DFT results

a (1 0 1)-oriented iron palladium surface (P4/nmm, tetragonal) was studied in r2SCAN meta-GGA, where its work function equals 4.36 eV.
Within r2SCAN meta-GGA, the (100) surface of ZrPt2Cu (Pmmn) is found to have a work function of 4.40 eV.
Within r2SCAN meta-GGA, a (0 2 1)-oriented AuCa3 surface (Pnma, orthorhombic) is found to have a work function of 2.85 eV.
Within r²SCAN+rVV10, a (1 0 0)-oriented Ga2CuRh surface (Cmme, orthorhombic) is found to have a work function of 4.59 eV.